First-principles data

* Pt7Cu2 (space group P-31m), Ag substituting for Cu, 1 in 6: PBEsol substitution energy E_sub 0.51 eV
* Rh4CuZnGa2 (space group P4/mmm), Ag_{Cu}, 1-in-4 replacement: PET-OMat-S (machine-learned potential) substitution energy E_sub 0.82 eV
* CrIr3 (space group Pm-3m), Co_{Ir}, 1-in-24 replacement: PBEsol substitution energy E_sub 0.39 eV
* Ca2Pd6As3 (space group P31m), Cd_{Ca}, 1-in-6 replacement: r2SCAN substitution energy E_sub 2.72 eV
* Pt3Al (space group I4/mcm), Pd substituting for Pt (site 1 of 2), 1 in 24: HSE06 (remark: doubtful: it includes the strain energy of another functional's geometry) substitution energy E_sub 0.11 eV
* RbSO4F (space group P-1), N substituting for O (site 4 of 4), 1 in 16: r2SCAN substitution energy E_sub 1.99 eV
* Ca2Cu3NiAs4 (space group P-4m2), Fe_{Cu} (4-fold site), 1-in-12 replacement: r2SCAN substitution energy E_sub -0.01 eV
* ZrAuCu (space group P-6m2), Zn_{Cu}, 1-in-12 replacement: PBEsol substitution energy E_sub -0.42 eV
* CaMgAl (space group P-62m), In_{Al} (next to 6 Ca and 3 Mg), 1-in-9 replacement: r2SCAN substitution energy E_sub -0.73 eV
* ZrPtSe2Te2 (space group P3m1), P_{Se} (next to 3 Zr), 1-in-8 replacement: r2SCAN+D3(BJ) substitution energy E_sub 1.31 eV
* NbPd9Ag2 (space group P4/mmm), Li_{Ag}, 1-in-4 replacement: r2SCAN substitution energy E_sub -0.78 eV
* Pb4S3Se (space group Cmmm), As substituting for S (site 3 of 3), 1 in 12: LDA (remark: doubtful: it includes the strain energy of another functional's geometry) substitution energy E_sub 1.64 eV